The (111) surface of SrPd2Sn4 (space group Cmcm) was studied in r²SCAN+rVV10, where its specific surface energy equals 1.0 J/m².
The (201) surface of L10 PdAu was studied in r²SCAN, where its specific surface energy equals 1.4 J/m².
The (11-21) surface of Mg2SiO4 (dimagnesium silicate) (space group P-3m1) was studied in r²SCAN (remark: perhaps lowered by a distortion), where its specific surface energy equals 1.7 J/m².
Within r²SCAN, the (01-12) surface of Hf2TaMn3 (space group P-3m1) is found to have a specific surface energy of 1.9 J/m².
Within r²SCAN+rVV10, the (112) surface of In3SbSe2 (space group I4/mmm) is found to have a specific surface energy of 0.5 J/m².
Within r²SCAN, the (121) surface of CsPbLaF6 (space group Imm2) is found to have a specific surface energy of 0.3 J/m².
Within r²SCAN, the (10-11) surface of MgRh6P4 (space group P-6m2) is found to have a specific surface energy of 1.4 J/m².
The (311) surface of Zr6Ru7Al16 (space group Fm-3m) was studied in r²SCAN, where its specific surface energy equals 2.0 J/m².
The (101) surface of CaRhAs2 (space group Pnma) was studied in r²SCAN+rVV10 (remark: perhaps lowered by a distortion), where its specific surface energy equals 1.0 J/m².
The (111) surface of PtGe2 (platinum digermanide) (space group Fm-3m) was studied in r²SCAN, where its specific surface energy equals 0.7 J/m².
The (100) surface of SrPtSn (space group Pnma) was studied in r²SCAN+rVV10, where its specific surface energy equals 1.1 J/m².
Within r²SCAN+rVV10, the (100) surface of PtAu2Sn4 (space group C2/m) is found to have a specific surface energy of 1.1 J/m².
Within r²SCAN, the (010) surface of MgTi4N2 (space group Cmcm) is found to have a specific surface energy of 1.7 J/m².
Within r²SCAN, the (001) surface of La3Rh4P4 (space group Immm) is found to have a specific surface energy of 1.2 J/m².
Within r²SCAN, the (11-20) surface of YNiIn (space group P-62m) (no spin) is found to have a specific surface energy of 1.4 J/m².
The (111) surface of B20 FeGe (space group P213) was studied in r²SCAN, where its specific surface energy equals 1.3 J/m².
The (101) surface of Hf5O2N5 (space group C2/m) was studied in r²SCAN, where its specific surface energy equals 1.5 J/m².
The (10-14) surface of Sr3CaSi8 (space group R32) was studied in r²SCAN, where its specific surface energy equals 0.8 J/m².
Within r²SCAN+rVV10, the (110) surface of CuCd2GaTe4 (space group I-4) is found to have a specific surface energy of 0.7 J/m².
Within r²SCAN, the (001) surface of CeIrAl4Si2 (space group P4/mmm) is found to have a specific surface energy of 1.1 J/m².
The (211) surface of ScTaRu2 (space group Fm-3m) was studied in GGA-PBEsol, where its specific surface energy equals 2.8 J/m².
The (100) surface of Nd2Co3Al9 (space group Cmcm) (no spin) was studied in r²SCAN, where its specific surface energy equals 1.6 J/m².
The (130) surface of MoCr3 (space group Cmcm) was studied in r²SCAN, where its specific surface energy equals 3.0 J/m².
Within r²SCAN, the (301) surface of sillenite-type bismuth silicon oxide is found to have a specific surface energy of 0.6 J/m².
Within GGA-PBEsol, the (11-1) surface of HfTi4N (space group C2/c) is found to have a specific surface energy of 2.3 J/m².
The (001) surface of tetragonal tungsten monoboride was studied in r²SCAN, where its specific surface energy equals 2.7 J/m².
The (11-2) surface of LaAs2 (lanthanum diarsenide) (space group P2_1/c) was studied in r²SCAN, where its specific surface energy equals 0.7 J/m².
The (10-1) surface of Tb2OCl3 (space group C2/m) was studied in r²SCAN+rVV10, where its specific surface energy equals 0.3 J/m².
The (010) surface of Cs2Se (dicesium selenide) (space group Pnma) was studied in r²SCAN+rVV10, where its specific surface energy equals 0.3 J/m².
The (211) surface of Al2O3 (aluminium oxide) (space group Pbcn) was studied in r²SCAN, where its specific surface energy equals 1.8 J/m². When Al2O3 (phase not stated) is measured, the mean surface energy is 0.905 J/m² (face).
Within r²SCAN, the (331) surface of CdPo (cadmium polonide) (space group F-43m) is found to have a specific surface energy of 0.3 J/m².
Within r²SCAN, the (331) surface of LaYAl4 (space group F-43m) is found to have a specific surface energy of 1.2 J/m².